Mo0.75W0.25Se2/MoSe2 vdW heterojunction | r2SCAN+rVV10 with HSE06 band edges (remark: this method failed a lab check: barrier for holes) | VBO (bottom layer − the top layer) -0.102 eV
tetragonal AlInAs2(001) [zincblende (100)] with a cubic ZnS(100) overlayer | r2SCAN+rVV10 with HSE06 band edges | VBO (film − the substrate) -1.01 eV | CBO (film − the substrate) 0.996 eV
junction between Hg0.6875Cd0.3125Te and Hg0.375Cd0.625S0.3125Te0.6875, coherently strained to (110)-oriented CdTe | HSE06 + spin-orbit coupling | CBO (second layer − the first layer) -0.0210 eV | VBO (first layer − the second layer) 0.261 eV | calculated band gap of the first layer 0.107 eV | calculated band gap of the second layer 0.347 eV
R-3c AlF3(01-12) on P2/c NiWO4(010) | r2SCAN+rVV10 | work of separation 0.694 J m-2 | shortest film–substrate distance 2.01 Å | interface dipole 0.168 eV
Ge(110) with a Sr5Ge3 overlayer | r2SCAN | interface energy 0.280 J m-2
hexagonal NbSe2(0001) grown on hexagonal TiSe(10-10) | r2SCAN+rVV10 | work of separation 0.395 J m-2 | shortest film–substrate distance 2.87 Å | contact potential difference Φ(film) − Φ(substrate) 1.77 eV
InGaAs2(001) with a TiAl overlayer | r2SCAN | interface energy 0.299 J m-2
I4/m Ti5Se4(110) on I4/mmm CaO2(001) | r2SCAN+rVV10 with HSE06 band edges (remark: this method failed a lab check: a barrier's change between two metals on one substrate) | n-type Schottky barrier 2.85 eV | p-type Schottky barrier 2.26 eV
cubic C(110) covered by tetragonal Sn(110), fit 3 | r2SCAN+rVV10 with HSE06 band edges (remark: this method failed a lab check: a barrier's change between two metals on one substrate) | n-type Schottky barrier 4.19 eV | p-type Schottky barrier 1.12 eV
cubic ZnS(111)A covered by α-Al(111), fit 2 | r2SCAN+rVV10 with HSE06 band edges (remark: this method failed a lab check: a barrier's change between two metals on one substrate) | n-type Schottky barrier 1.46 eV | p-type Schottky barrier 1.94 eV [experimental value: Al on ZnS: Schottky barrier for electrons = 0.8 eV (300 K, vacuum cleaved, photoresponse)]
Zr8Hf3ScCsN16 in No. 166 | r2SCAN | magnetic moment per atom 0.00 μB/atom
Im-3m Fe(110) on F-43m CuI(110) | r2SCAN+rVV10 | shortest film–substrate distance 2.38 Å | interface dipole 1.07 eV
rhombohedral ZnPdF6(01-12) covered by α-Al(111) | r2SCAN+rVV10 with HSE06 band edges (remark: this method failed a lab check: a barrier's change between two metals on one substrate) | n-type Schottky barrier 0.852 eV | p-type Schottky barrier 3.05 eV
cubic CaO(100) covered by trigonal Sc2C(0001) | r2SCAN+rVV10 with HSE06 band edges (remark: this method failed a lab check: a barrier's change between two metals on one substrate) | n-type Schottky barrier 0.861 eV | p-type Schottky barrier 4.45 eV
CoTiB3 in No. 63 | r2SCAN | bulk modulus K 280 GPa
single-layer MoSe2 contacted by TaN(100) | r2SCAN+rVV10 with HSE06 band edges (remark: this method failed a lab check: a barrier's change between two contacts, against spectra) | n-type Schottky barrier 0.498 eV | p-type Schottky barrier 1.31 eV